Computed values

When α-Ga2O3:Sb (R-3c) with 1.56% of Ga replaced by Sb (6.5 × 10^20 cm^-3) (without spin-orbit coupling, periodic arrangement of neutral dopant atoms, undoped bulk r2SCAN cell dimensions) is calculated with TASK on r²SCAN geometries (remark: not checked against measurements; one dopant per cell can't show mixed charge states), the no. of free carriers per dopant (host conduction or valence band) is 0.00.

We ran r2SCAN meta-GGA on bulk InP (F-43m) in which 3.12% of the phosphorus sites are occupied by arsenic (impurity density 6.1×10²⁰ cm⁻³) (without spin-orbit coupling, r2SCAN+rVV10 cell size and shape kept as before doping, periodically spaced neutral dopants) (remark: not checked against measurements) and found that its no. of free carriers per dopant (host conduction or valence band) is 0.00.

When 3C-SiC (F-43m) containing 3.0×10²¹ cm⁻³ of substitutional O_Si (6.25% of the Si sublattice) (non-SOC calculation, ordered array of charge-neutral dopants, local symmetry C_2v, undoped lattice constants from r2SCAN) is calculated with HSE06 on r²SCAN geometries (remark: not checked against measurements; one dopant per cell can't show mixed charge states), the no. of free carriers per dopant (host conduction or valence band) is 0.00.

We ran LAK on r²SCAN geometries on InGaZnO4 (R3m) with [La_In] = 7.7×10²⁰ cm⁻³ (6.25% of all In sites) (Ga/Zn layer-ordered crystal, periodic neutral dopants, pristine r2SCAN cell, no SOC) (remark: not checked against measurements) and found that its no. of free carriers per dopant (host conduction or valence band) is 0.00.

When GaN:Al (P6₃mc) with [Al] = 6.1×10²⁰ cm⁻³ (1.39% of Ga sites) (without spin-orbit coupling, periodic arrangement of neutral dopant atoms, undoped bulk r2SCAN cell dimensions) is calculated with LAK on r²SCAN geometries (remark: not checked against measurements), the no. of free carriers per dopant (host conduction or valence band) is 0.00.

We ran TASK on r²SCAN+rVV10 geometries on Mo-site-doped 2H-MoTe2 (P63/mmc) with an atomic ratio Os/(Mo + Os) of 4.17% (5.4×10²⁰ cm⁻³) (no SOC, bulk layered, periodic neutral dopants at the undoped r2SCAN+rVV10 lattice constants, mm2 site) (remark: not checked against measurements; one dopant per cell can't show mixed charge states) and found that its no. of free carriers per dopant (host conduction or valence band) is 0.00.

When cubic BN (F-43m) with Si on 3.12% of the N sites (2.7×10²¹ cm⁻³) (periodic array of neutral dopants, at the undoped r2SCAN lattice, site symmetry 3m, no spin-orbit coupling) is calculated with HSE06 on r²SCAN geometries (remark: not checked against measurements; another form is close in energy, and other methods may prefer it; one dopant per cell can't show mixed charge states), the no. of free carriers per dopant (host conduction or valence band) is 0.00.

We ran TASK on r²SCAN geometries on Cl-substituted InAs (F-43m, As-site dopant fraction 6.25%, dopant concentration 1.1×10²¹ cm⁻³) (periodic array of neutral dopants, at the undoped r2SCAN+rVV10 lattice, site symmetry mm2, no spin-orbit coupling) (remark: not checked against measurements; the host is distorted throughout the cell; one dopant per cell can't show mixed charge states) and found that its no. of free carriers per dopant (host conduction or valence band) is 0.00.

We ran r²SCAN on r²SCAN+rVV10 geometries on 2H-MoTe2 (P63/mmc) with Re on 12.5% of the Mo sites (1.6×10²¹ cm⁻³) (bulk layered crystal, periodic array of neutral dopants, at the undoped r2SCAN+rVV10 lattice, site symmetry mm2, no spin-orbit coupling) (remark: not checked against measurements; another form is close in energy, and other methods may prefer it; one dopant per cell can't show mixed charge states) and found that its no. of free carriers per dopant (host conduction or valence band) is 0.00.

We ran LAK on r²SCAN geometries on Tl-substituted InP (F-43m, In-site dopant fraction 6.25%, dopant concentration 1.2×10²¹ cm⁻³) (without spin-orbit coupling, r2SCAN+rVV10 cell size and shape kept as before doping, periodically spaced neutral dopants) (remark: not checked against measurements) and found that its no. of free carriers per dopant (host conduction or valence band) is 0.00.

We ran LAK on r²SCAN geometries on carbon-doped c-BN (F-43m) (C on 1.56% of N sites, 1.3×10²¹ C atoms per cm³) (ordered neutral dopants, r2SCAN lattice parameters of the pristine host, site symmetry 3m, spin-orbit coupling neglected) (remark: not checked against measurements; another form is close in energy, and other methods may prefer it; one dopant per cell can't show mixed charge states) and found that its no. of free carriers per dopant (host conduction or valence band) is 0.00.

We ran LAK on r²SCAN geometries on AlN:S (P6₃mc) with [S] = 6.7×10²⁰ cm⁻³ (1.39% of N sites) (neutral dopants repeated periodically, r2SCAN lattice constants of the undoped host, site symmetry m (C_s), SOC neglected) (remark: not checked against measurements; one dopant per cell can't show mixed charge states) and found that its no. of free carriers per dopant (host conduction or valence band) is 0.00.

We ran LAK on r²SCAN geometries on cubic SrTiO3 (Pm-3m) with Ce on 6.25% of the Ti sites (1.0×10²¹ cm⁻³) (periodic array of neutral dopants, at the undoped r2SCAN lattice, no spin-orbit coupling) (remark: not checked against measurements; forms that distort the whole host were lower) and found that its no. of free carriers per dopant (host conduction or valence band) is 0.00.

We ran r2SCAN meta-GGA on GaN (hexagonal, P63mc) with 2.78% Y occupancy on the Ga site (1.2×10²¹ cm⁻³) (without spin-orbit coupling, periodic arrangement of neutral dopant atoms, undoped bulk r2SCAN cell dimensions) (remark: not checked against measurements) and found that its no. of free carriers per dopant (host conduction or valence band) is 0.00.

When InAs (F-43m) with Tl on 1.56% of the In sites (2.8×10²⁰ cm⁻³) (periodic array of neutral dopants, at the undoped r2SCAN+rVV10 lattice, no spin-orbit coupling) is calculated with r2SCAN meta-GGA (remark: not checked against measurements), the no. of free carriers per dopant (host conduction or valence band) is 0.00.

We ran TASK on r²SCAN geometries on AlN (hexagonal, P63mc) with 6.25% Se occupancy on the N site (3.0×10²¹ cm⁻³) (without spin-orbit coupling, periodic arrangement of neutral dopant atoms, undoped bulk r2SCAN cell dimensions) (remark: not checked against measurements; the structure may be peculiar to so small a cell; one dopant per cell can't show mixed charge states) and found that its no. of free carriers per dopant (host conduction or valence band) is 0.00.